TlPb$_8$O$_4$Br$_9$ (P4/n, no. 85) by r2SCAN shifted to the HSE06 gap + spin-orbit coupling → ordinary refractive index at 589 nm 2.44, index of refraction for c-polarized light (589 nm) 2.40
CeCdV2O8 (I-4m2) by r2SCAN shifted to the HSE06 gap → ordinary refractive index at 589 nm 2.25, index of refraction for c-polarized light (589 nm) 2.43
In$_2$ZrBr$_4$Cl$_2$ (C2/m, no. 12) by r2SCAN+rVV10 shifted to the HSE06 gap → n (λ = 589 nm, E at 63° to a) 2.30, refractive index n$_b$ at 589 nm 2.30, RI at 589 nm (25° from the c axis) 2.40
GeSF$_2$ (Pnna, no. 52) by r2SCAN+rVV10 shifted to the HSE06 gap → refractive index along the a axis at 589 nm 1.90, refractive index n$_b$ at 589 nm 1.85, index of refraction for c-polarized light (589 nm) 1.75
ZrSeS (P21/m) by r2SCAN+rVV10 shifted to the HSE06 gap → RI at 589 nm (3° from the c axis) 3.74, refractive index nearly perpendicular to (100) at a wavelength of 589 nm 4.47, refractive index n$_b$ at 589 nm 4.66
Bi$_3$MnO$_7$ (Pm, no. 6) by r2SCAN+U shifted to the HSE06 gap → refractive index nearly perpendicular to (100) at a wavelength of 589 nm 2.48, RI at 589 nm (7° from the c axis) 2.85, refractive index n$_b$ at 589 nm 3.01
CsTlGeOSe$_2$ (C2/m, no. 12) by r2SCAN+rVV10 shifted to the HSE06 gap → refractive index n$_b$ at 589 nm 2.29, refractive index approximately perpendicular to (001) at a wavelength of 589 nm 2.34, n (λ = 589 nm, E at 3° to a) 2.54
AgScGeS3 (Cmcm) by r2SCAN shifted to the HSE06 gap → refractive index along the a axis at 589 nm 3.57, refractive index n$_b$ at 589 nm 4.06, index of refraction for c-polarized light (589 nm) 3.71
Rb$_2$AgZnF$_6$ (I4/mmm, no. 139) by r2SCAN shifted to the HSE06 gap → ordinary refractive index at 589 nm 2.22, index of refraction for c-polarized light (589 nm) 1.82
doubly ordered perovskite NaYNiWO$_6$ by r2SCAN+U shifted to the HSE06 gap → refractive index approximately perpendicular to (001) at a wavelength of 589 nm 2.13, n (λ = 589 nm, E at 6° to a) 2.17, refractive index n$_b$ at 589 nm 2.20
CuAmCl$_6$ (C2/m, no. 12) by r2SCAN+rVV10 shifted to the HSE06 gap → refractive index n$_b$ at 589 nm 2.42, RI at 589 nm (53° from the c axis) 2.53, n (λ = 589 nm, E at 34° to a) 5.02
Ba$_2$Ag$_2$HfSe$_5$ (C2/m, no. 12) by r2SCAN+rVV10 shifted to the HSE06 gap → n (λ = 589 nm, E at 3° to a) 2.94, refractive index n$_b$ at 589 nm 3.07, refractive index approximately perpendicular to (001) at a wavelength of 589 nm 3.59